Calculated properties

Q: What does r²SCAN give for a non-bridging O with a dangling bond, bonded to one Si, near the SiO2/Si(001) interface of model 3 (5.3 Å into the amorphous SiO2 from interface 1, total charge 0, reaction: O-H + H′2 → O-H′ + HH′) (remark: one path at one site in one model; the products have a lower arrangement; the same calculation in HSE06 missed its lab check)?
A: The energy of the transition state relative to the final state is 2.82 eV and the reaction energy, ΔE is -0.06 eV.

Task: estimate the r2SCAN+rVV10 result for the etch step (*N)2Si(OH)2 + H2O(g) → (*N)Si(OH)3 + *NH (H2O breaking the Si-N back bond; once the site has reacted with 1 H2O; the site also has a dative bond to *NH2) on β-Si3N4(0001) with OH and NH coverages of 6.0 and 6.0 nm⁻² (cell area 1.50 nm²) (remark: this method missed its lab check on barriers; a higher saddle may lie on the way; includes the relief of any strain from the step before; other bonds change too; the surface is metastable, as it has a lower form).
Answer: backward activation energy Ea,b 2.18 eV

Q: What does RPBE give for V_O near the GeO2/Ge(001) interface (2.1 Å into the amorphous GeO2 from interface 1, total charge 0, reaction: Ge-Ge + HF → Ge-F + H-Ge) (remark: one path at one site in one model; not checked against measurements)?
A: The energy of the transition state relative to the final state is 1.49 eV.

Q: What does ωB97M-V//r2SCAN+rVV10 with a CCSD(T) cluster correction give for the reaction O-H* + O-AlBr2* → (O)2AlBr* + HBr (later ligand exchange; following O-H* + AlBr3 → O-AlBr2* + HBr; the grafted Al is bonded to one O and one OH of the surface) on OH-covered a-SiO2 with 4.1 OH nm⁻² (1.45 nm² supercell) (remark: r2SCAN+rVV10 missed its lab check on barriers; one patch of a glass that a learned potential made; other bonds change too)?
A: The Ea,rev (from adsorbed products) is 0.28 eV and the energetic span δE, max(Ej − Ei) with state j after state i, desorption included is 1.76 eV.

Q: What does HISS give for a Si dangling bond (backed by three Si, a centre of the Pb family) near the interface of SiO2 on strained Si0.75Ge0.25(110), lattice-matched in-plane to Si (0.7 Å into the Si0.75Ge0.25 from interface 2, total charge 0, reaction: Si-H + H2O → Si-OH + H2) (remark: one path at one site in one model; the bonds that change differ from those named; the products have a lower arrangement; not checked against measurements)?
A: The energy of the transition state relative to the final state is 1.14 eV.

Q: What does HSE06 give for a Si dangling bond (backed by two Si and one Ge, a model of the Pb1 centre) near the interface of SiO2 on strained Si0.5Ge0.5(001), lattice-matched in-plane to Si (1.0 Å into the Si0.5Ge0.5 from interface 1, total charge -1, reaction: Si-H + H in a bond of the channel → bare Si + H2) (remark: one path at one site in one model; the bonds that change differ from those named; the products have a lower arrangement; this method missed its lab check)?
A: The energy of the transition state relative to the final state is 1.08 eV and the reaction energy, ΔE is 0.17 eV.

Task: estimate the r2SCAN+rVV10 result for the reaction O-SiH(NMe2)2* + H2O → O-SiH(NMe2)(OH)* + HNMe2 (co-reactant's ligand exchange; following O-H* + SiH(NMe2)3 → O-SiH(NMe2)2* + HNMe2; the grafted Si is bonded to one O of the surface) on hydroxylated monoclinic HfO2(-111), with 2.3 terminal OH and 2.3 bridging OH per nm² (1.31 nm² cell) (remark: this method missed its lab check on barriers; a higher saddle may lie on the way; the barrier may be largely the molecule's release from another site; the by-product is still bonded).
Answer: activation barrier for the reverse reaction, starting from the adsorbed products 0.60 eV